DFT results

According to PBEsol, ZrSi2O6 in C222, No. 21 (remark: doubtful: it includes the strain energy of another functional's geometry) has a formation energy of -2.91 eV/atom.